First-principles data

r²SCAN predicts that monoclinic Mg<sub>7</sub>Al<sub>22</sub>O<sub>40</sub> [Cm] has a mean atomic volume of 9.4 Å³/atom.
r²SCAN gives the (100) surface of ZrFe5Si3 [P21/m] a surface energy of 2.20 J m-2.
r²SCAN predicts that rhombohedral MgCr<sub>3</sub>VS<sub>8</sub> [R3m] has a B<sub>0</sub> of 66 GPa.
r2SCAN+rVV10 predicts that rhombohedral Sc<sub>2</sub>GeTe<sub>4</sub> [R-3m] has a shear modulus μ of 21 GPa and a Young's modulus E of 53 GPa.
r2SCAN+rVV10 gives monoclinic AgGa(SeO<sub>4</sub>)<sub>2</sub> (001) [C2/m] a surface energy of 0.49 J m-2.
r²SCAN gives HfTi3C4 [Pm-3m] a formation energy of -0.95 eV/atom.
HSE predicts that alpha-cesium fluorosulfite [Pnma] has a calculated band-gap energy of 6.18 eV.
In experiments on Fe0.4Ni0.6 (alloy, Fm-3m), the saturation moment per atom is 1.45 μB. r²SCAN gives Fe2Ni3 [P4/mmm] a max. atomic moment of 3.16 Bohr magnetons, a J<sub>s</sub> of 1.67 T, a modulus of the electron spin polarization P(E<sub>F</sub>) of 47 % and a ferromagnetic stabilization energy relative to the lowest competing magnetic order of 24 meV per magnetic atom.
HSE gives monoclinic NaFeTi<sub>3</sub>O<sub>8</sub> [Cm] a Young's modulus calculated with HSE06 of 208 GPa, a modulus of rigidity from HSE06 of 79 GPa and a bulk modulus of 189 GPa.
r²SCAN predicts that Tl2HgSnSe4 [I-42m] has a magnetic moment per atom of 0.00 μ_B/atom.
r²SCAN predicts that orthorhombic Mn<sub>2</sub>Ir [Cmcm] has a max. atomic moment of 3.68 Bohr magnetons, a J<sub>s</sub> of 0.00 T, a modulus of the electron spin polarization P(E<sub>F</sub>) of 0.00 % and a ferromagnetic stabilization energy relative to the lowest competing magnetic order of -331 meV per magnetic atom.
r²SCAN predicts that orthorhombic Fe<sub>3</sub>GaAl<sub>2</sub> (110) [Pmmm] has a surface energy of 1.74 J m-2.
HSE predicts that SrZn2O3 [Immm] has a calculated smallest valence-to-conduction band separation at the same k-point of 3.65 eV.
the RPA on a reaction (on r2SCAN's orbitals) gives Ba2Bi2O5 [P21/c] a V<sub>avg</sub> (RPA, vs. Li, lower cutoff 1.5 V) of 1.77 V.
r2SCAN+rVV10 gives monoclinic Rb<sub>3</sub>BS<sub>3</sub> (10-2) [P2<sub>1</sub>/c] a surface energy of 0.22 J m-2.
diffusion Monte Carlo on cohesion (with LDA's fixed nodes) gives tetragonal Al<sub>2</sub>CS [I-42d] a cohesive energy E<sub>coh</sub> from diffusion quantum Monte Carlo of 5.15 eV/atom.